First-principles data

r2SCAN+U gives GdFeO3-type LaTiO3 a ΔEf of -3.58 eV per atom. HSE predicts that Nb3 O24 Sc11 (P1, No. 1) has a ΔEf of -3.48 eV per atom.